- Na2TaNbO6 [Imm2, #44]: r2SCAN+rVV10 effective mass of electrons 0.47 mₑ
- Ba2TiSnO6 [P4/mmm, #123], strained +3.6% in shear between [001] and [110]: WC effective mass of electrons 0.39 mₑ
- Cs3Tl2GaO6 [C2/m, #12]: HLE16 effective mass of electrons 0.43 mₑ
- VS2H [R3m, #160], +2% [1-100] uniaxial strain: DFT-LDA (remark: doubtful) effective mass of electrons 0.99 mₑ
- Cs2CaPb2Te4 [C2/m, #12]: DFT-LDA effective mass of electrons 0.27 mₑ
- PbSn4O9 [C2, #5]: r²SCAN effective mass of electrons 1.41 mₑ
- P4N6O [Pnnm]: r²SCAN effective mass of electrons 0.63 mₑ
- Ba2BiSb3Se8 [Cm, #8]: rSCAN effective mass of electrons 0.23 mₑ